{"formula": "hexagonal osmium monoboride", "case": "(11-20) surface", "xc": "DFT-r2SCAN", "surface energy σ [J/m²]": 3.56}
{"formula": "Fe3Al2", "sg": "R-3m, No. 166", "case": "(0001) surface", "xc": "DFT-r2SCAN", "surface energy σ [J/m²]": 1.73}
{"formula": "MgCd2S3", "sg": "Cmc2_1, No. 36", "xc": "DFT-r2SCAN", "net magnetic moment μ [μB per atom]": 0.00}
{"formula": "Ag4Bi2O5", "sg": "Pnna, No. 52", "case": "(102) surface", "xc": "DFT-r2SCAN", "surface energy σ [J/m²]": 0.42}
{"formula": "Co3C", "sg": "Pnma", "xc": "DFT-r2SCAN", "resistivity scaling figure of merit ρ0 × λ [10⁻¹⁶ Ω m²]": 12.5, "ρλ along the best axis [10⁻¹⁶ Ω m²]": 11.7, "product of bulk resistivity and mean free path along the least favourable axis [10⁻¹⁶ Ω m²]": 14.1, "transport spin polarization (negative if minority spins dominate) [%]": 54}
{"formula": "MgZnO2", "sg": "P3m1", "xc": "r2SCAN+rVV10", "bulk modulus K [GPa]": 139}
{"formula": "orthorhombic magnesium tin nitride", "case": "(001) surface", "xc": "DFT-r2SCAN", "remark": "may be polar", "surface energy σ [J/m²]": 2.20}
{"formula": "CaY3Ag4", "sg": "P4/mmm, No. 123", "xc": "DFT-r2SCAN", "net magnetic moment μ [μB per atom]": 0.00}